tetragonal Sr2PdAg [P4/mmm]
functional: vdW-DF2
volume: 30.0 Å³/atom

trigonal ordered Ga0.5Al0.5P [P3m1]
functional: GGA-PBEsol
lowest optical phonon at the zone centre (negative if imaginary): 65.65 cm⁻¹
mean electronic relative permittivity: 9.408
long-wavelength refractive index (mean over directions): 3.067

orthorhombic Ba4NiAgO8 [Cmmm]
functional: SevenNet-0 (machine-learned potential)
remark: without LO-TO splitting
top optical phonon: 441 cm-1

tetragonal Fe2Co5Ni [I4/mmm]
functional: GGA-PBEsol
lattice constant a: 4.928 Å
lattice constant c: 6.962 Å
density: 9.135 g/cm³
mean distance to the nearest neighbour: 2.463 Å
shortest distance from Fe to its first shell of neighbours: 2.463 Å
longest distance from Fe to its first shell of neighbours: 2.464 Å

tetragonal TaMnNiRh [I-4m2], same cell size and shape as TaMnIrRh
functional: TM
calculated band gap: 0.00 eV

Ti3Co3GeSi2 [P-6]
functional: r²SCAN
density of states within about 0.2 eV of the Fermi level: 0.681 states/eV per atom

TaOBr3 [Aem2]
functional: rev-vdW-DF2
volume: 32.1 Å³/atom

h-boron nitride [P63/mmc], -3.6% axial strain in the [1-100] direction
functional: rSCAN
mean electron mass: 0.54 m_e

A15 V3Pt [Pm-3n], at 1.5 GPa
functional: r²SCAN
lattice constant a: 4.778 Å
density: 10.59 g/cm³
mean distance to the nearest neighbour: 2.459 Å
shortest distance from Pt to its first shell of neighbours: 2.671 Å
longest distance from Pt to its first shell of neighbours: 2.671 Å
change in volume: -0.630 %
measured: V3Pt (A15, Pm-3n) at ambient pressure: a = 4.814 Å

Ca8Ir [Fm-3m]
functional: PET-OMat-S (machine-learned potential)
bulk modulus: 18 GPa

Rb2CaBr2I2 [I4/mmm]
functional: HSE
calculated band gap: 4.94 eV

MnH2 [I4/mmm], at 5 GPa
functional: PBEsol+SOC
remark: not the ground state
density of states within about 0.4 eV of the Fermi level: 0.730 states/eV per atom
largest spin moment on one atom: 1.978 μB
largest orbital moment on one atom, in size: 0.013 μB